DFT results

Task: estimate the DFT (PBEsol) result for rhombohedral Ni<sub>4</sub>Mn [R-3m, rhombohedral].
Answer: volumetric mass density 9.321 g/cm³, mean nearest-neighbour (NN) spacing 2.433 Å, cell length a 2.438 Å, cell parameter along the c axis 30.08 Å and mean Ni-site bond distance (CN = 12) 2.447 Å

Q: What does DFT (PBE) give for orthorhombic ordered Ge<sub>0.25</sub>Si<sub>0.75</sub>O<sub>2</sub> [Cmmm, orthorhombic] ((001)-plane biaxial strain: -1.6%)?
A: The CBM effective mass is 0.44 mₑ.

Q: What does rev-vdW-DF2 give for trigonal YGe<sub>2</sub>InTe<sub>5</sub> [P3m1, trigonal]?
A: The calculated minimum direct band gap is 0.691 eV.

Task: estimate the DFT (r2SCAN) result for MgCdZn3S5 [R3m].
Answer: calculated band gap E<sub>g</sub> 2.08 eV

Q: What does SCAN give for a nanosheet of zirconium disulfide (uniaxial ε = +0.75% along the shortest lattice translation)?
A: The ionization potential is 6.82 eV.

Task: estimate the MACE-MPA-0 (machine-learned potential) result for orthorhombic Pt<sub>2</sub>MoNb [Pmm2, orthorhombic].
Answer: frequency of the lowest Γ-point optical mode (negative values denote imaginary frequencies) 80.13 cm-1

Task: estimate the DFT (PBE) result for Ca2ZrHfO6 [P4/mmm].
Answer: volume per atom 14.0 Å^3/atom

Q: What does DFT (PBE) give for Sr2RuNbO6 [P4/mmm] (-2% uniaxial strain along [110])?
A: The average DOS within approximately ±0.2 eV of the Fermi level is 0.243 states/eV per atom, the largest atomic spin magnetic moment is 0.872 μ_B, the strain energy per atom is 3.436 meV atom⁻¹ and the σ (uniaxial, tension positive) is -4.064 GPa.

Task: estimate the DFT (PBE) result for trigonal HfMgCu<sub>2</sub>Se<sub>4</sub> [P-3m1, trigonal].
Answer: ΔE<sub>f</sub> -0.58 eV atom⁻¹

Task: estimate the MACE-MPA-0 (machine-learned potential) result for monoclinic ordered CuS<sub>0.5</sub>Te<sub>0.5</sub> [Cm, monoclinic] (remark: doubtful).
Answer: ΔE<sub>f</sub> -0.13 eV atom⁻¹

Q: What does DFT (PBE) give for monoclinic ordered Si<sub>0.5</sub>Ge<sub>0.5</sub> [P2/c, monoclinic] (under biaxial strain of +4.5% in the (001) plane, other dimensions fixed)?
A: The mean nearest-neighbour (NN) spacing is 2.577 Å, the distance from silicon to the closest atom in its first coordination shell is 2.500 Å and the longest center-to-vertex distance in the Si coordination polyhedron is 2.897 Å.

Q: What does DFT (r2SCAN) give for orthorhombic NbTi<sub>3</sub>Si<sub>8</sub> [Amm2, orthorhombic]?
A: The volume per atom is 14.4 Å^3/atom.

Q: What does DFT (PBE) give for Ca2NbSnO6 [Pmm2]?
A: The average DOS within approximately ±0.2 eV of the Fermi level is 0.223 states/eV per atom.

Task: estimate the DFT (PBE) result for orthorhombic AuPd<sub>2</sub>Ag [Cmmm, orthorhombic].
Answer: calculated band gap E<sub>g</sub> 0.00 eV

Q: What does SevenNet-l3i5 (machine-learned potential) give for monoclinic VNb<sub>4</sub>Ta<sub>3</sub>N<sub>8</sub> [Cm, monoclinic] (remark: without LO-TO splitting)?
A: The ω<sub>max</sub>(Γ) is 647 cm-1.

Q: What does DFT (r2SCAN) give for K4Mn2O5 [P21/c]?
A: The magnetic moment per atom is 0.73 μB per atom.